Formula & Symmetry & Method & Result \\
\hline
C$_{5}$H$_{6}$ClN$_{3}$O & No. 62 & r2SCAN+rVV10 & mean Bader charge (C) 0.94 e; mean Bader charge (H) 0.07 e; mean Bader charge (O) -1.15 e; mean Bader charge (N) -1.26 e; mean Bader charge (Cl) -0.17 e \\
Tm3U2O10 & C2/m & r2SCAN+U & mean Bader charge (Tm) 2.25 e; mean Bader charge (U) 2.94 e; mean Bader charge (O) -1.26 e \\
MgV$_{6}$O$_{15}$ & No. 1 & r2SCAN+U & mean Bader charge (Mg) 1.79 e; mean Bader charge (V) 2.29 e; mean Bader charge (O) -1.03 e \\
C$_{13}$H$_{9}$N$_{4}$S$_{3}$ & No. 2 & r2SCAN+rVV10 & mean Bader charge (C) 0.25 e; mean Bader charge (H) 0.07 e; mean Bader charge (N) -1.32 e; mean Bader charge (S) 0.49 e \\
LiCaAlN$_{2}$ & No. 14 & r²SCAN & mean Bader charge (Li) 0.85 e; mean Bader charge (Ca) 1.44 e; mean Bader charge (Al) 2.43 e; mean Bader charge (N) -2.36 e \\
Na6(PO4)2·H2O & C2/c & r²SCAN & mean Bader charge (Na) 0.89 e; mean Bader charge (H) 0.63 e; mean Bader charge (P) 3.84 e; mean Bader charge (O) -1.59 e \\
TbFe5P3 (terbium iron phosphide) & Pnma & r²SCAN & mean Bader charge (Tb) 1.56 e; mean Bader charge (Fe) 0.42 e; mean Bader charge (P) -1.22 e \\
C$_{13}$H$_{10}$F$_{3}$N$_{3}$O$_{2}$ & No. 2 & r2SCAN+rVV10 & mean Bader charge (C) 0.38 e; mean Bader charge (H) 0.26 e; mean Bader charge (O) -1.25 e; mean Bader charge (N) -0.99 e; mean Bader charge (F) -0.68 e \\
Ti$_{2}$MnNiPd$_{2}$Al$_{2}$ & No. 115 & r²SCAN & mean Bader charge (Ti) 1.42 e; mean Bader charge (Mn) -0.86 e; mean Bader charge (Ni) -1.12 e; mean Bader charge (Pd) -1.96 e; mean Bader charge (Al) 1.53 e \\
CaMg$_{2}$ & No. 139 & r²SCAN & mean Bader charge (Ca) 1.20 e; mean Bader charge (Mg) -0.60 e \\
Mg$_{2}$NiIr & No. 123 & r²SCAN & mean Bader charge (Mg) 1.59 e; mean Bader charge (Ni) -0.97 e; mean Bader charge (Ir) -2.22 e \\
AgZnGa3 & Cmcm & r²SCAN & mean Bader charge (Ag) -0.22 e; mean Bader charge (Zn) -0.04 e; mean Bader charge (Ga) 0.09 e \\
B2 EuSe & - & r2SCAN+rVV10 & mean Bader charge (Eu) 1.39 e; mean Bader charge (Se) -1.39 e \\
CmHI$_{2}$ & No. 160 & r2SCAN+rVV10 & mean Bader charge (Cm) 1.74 e; mean Bader charge (H) -0.60 e; mean Bader charge (I) -0.57 e \\
Pd$_{2}$PtCu$_{5}$ & No. 139 & r²SCAN & mean Bader charge (Pd) -0.27 e; mean Bader charge (Pt) -0.61 e; mean Bader charge (Cu) 0.23 e \\
Ag$_{5}$Zn & No. 8 & r²SCAN & mean Bader charge (Ag) -0.06 e; mean Bader charge (Zn) 0.29 e \\
LaAg$_{4}$Au & No. 216 & r²SCAN & mean Bader charge (La) 1.57 e; mean Bader charge (Ag) -0.21 e; mean Bader charge (Au) -0.74 e \\
KMgScS$_{3}$ & No. 11 & r2SCAN+rVV10 & mean Bader charge (K) 0.84 e; mean Bader charge (Mg) 1.65 e; mean Bader charge (Sc) 1.88 e; mean Bader charge (S) -1.46 e \\
YCmS$_{3}$ & No. 63 & r²SCAN & mean Bader charge (Y) 2.03 e; mean Bader charge (Cm) 1.89 e; mean Bader charge (S) -1.31 e \\
BaCeAlS$_{4}$ & No. 11 & r2SCAN+rVV10 & mean Bader charge (Ba) 1.53 e; mean Bader charge (Ce) 1.92 e; mean Bader charge (Al) 2.35 e; mean Bader charge (S) -1.45 e \\
ScRhPtCu & No. 47 & r²SCAN & mean Bader charge (Sc) 1.63 e; mean Bader charge (Rh) -0.64 e; mean Bader charge (Pt) -1.02 e; mean Bader charge (Cu) 0.03 e \\
Cu$_{3}$ZnSi & No. 166 & r²SCAN & mean Bader charge (Cu) -0.16 e; mean Bader charge (Zn) 0.27 e; mean Bader charge (Si) 0.21 e \\
α-TiCr$_{2}$ & - & r²SCAN & mean Bader charge (Ti) 1.28 e; mean Bader charge (Cr) -0.64 e \\
Ru5Si3 & Cm & r²SCAN & mean Bader charge (Ru) -0.45 e; mean Bader charge (Si) 0.74 e \\
Ca$_{2}$Pt$_{2}$Ge & No. 43 & r²SCAN & mean Bader charge (Ca) 1.40 e; mean Bader charge (Pt) -1.33 e; mean Bader charge (Ge) -0.15 e \\
V$_{8}$Ru & No. 139 & r²SCAN & mean Bader charge (V) 0.19 e; mean Bader charge (Ru) -1.55 e \\
K$_{2}$NaAgCl$_{4}$ & No. 74 & r2SCAN+rVV10 & mean Bader charge (K) 0.84 e; mean Bader charge (Na) 0.88 e; mean Bader charge (Ag) 0.61 e; mean Bader charge (Cl) -0.79 e \\
C$_{8}$H$_{8}$Cl$_{2}$N$_{4}$Zn & No. 68 & r2SCAN+rVV10 & mean Bader charge (Zn) 1.27 e; mean Bader charge (C) 0.56 e; mean Bader charge (N) -1.32 e; mean Bader charge (H) 0.13 e; mean Bader charge (Cl) -0.74 e \\
K2TlCuCl4 (potassium thallium copper chloride) & Cmcm & r2SCAN+rVV10 & mean Bader charge (K) 0.84 e; mean Bader charge (Tl) 0.76 e; mean Bader charge (Cu) 0.61 e; mean Bader charge (Cl) -0.76 e \\
CaLa$_{2}$Cu$_{2}$O$_{6}$ & No. 139 & r²SCAN & mean Bader charge (Ca) 1.57 e; mean Bader charge (La) 2.11 e; mean Bader charge (Cu) 1.07 e; mean Bader charge (O) -1.32 e \\
Fe$_{2}$TcCl$_{8}$ & No. 12 & r2SCAN+U+rVV10 & mean Bader charge (Fe) 1.33 e; mean Bader charge (Tc) 1.68 e; mean Bader charge (Cl) -0.54 e \\
RhAu$_{2}$Bi$_{4}$ & No. 12 & r2SCAN+rVV10 & mean Bader charge (Rh) -0.60 e; mean Bader charge (Au) -0.55 e; mean Bader charge (Bi) 0.42 e \\